With PET-OMat-S (machine-learned potential), we obtain for YAg3AuIn (space group R3m) (remark: doubtful: the cell and its end members may not have kept one structure) a mixing enthalpy with respect to F-43m YAg₄In and F-43m YAu₄In of -21.99 meV/atom.